Computed values

tetragonal barium palladium gold germanide (Ba2Pd4AuGe3) (P-4m2, #115), mercury substitutional on gold, 1 of 4 replaced
functional: HSE
energy of substitution: -0.11 eV